First-principles data

Formula; Method; Remark; κ at 300 K in the Allen-Feldman model [W/(m·K)]; Thermal diffusivity a (T = 300 K) [mm²/s]
glassy GeSe2; r2SCAN+rVV10; "a learned potential made the glass; this method failed its lab check; its conductivities tend to be low"; 0.155; 0.123